First-principles data

## beta-N4Si3, vanadium-for-silicon substitution, charge -2, spin 3/2, about Cs symmetry, nucleus: Si with 4 N at 1.65 to 1.77 Å, 3.0 Å from the atom with the most spin, mean of 2 alike
r2SCAN on HSE06 geometries results
remark: the isotropic part lacks core polarization
²⁹Si Fermi contact term: -11.8 MHz
silicon-29 dipolar hyperfine coupling constant (A∥ − A_iso)/2: -0.75 MHz